Mg4La2PtCu [Amm2], (010) surface, 6.5 Å film by r2SCAN meta-GGA → specific surface energy 1.0 J/m^2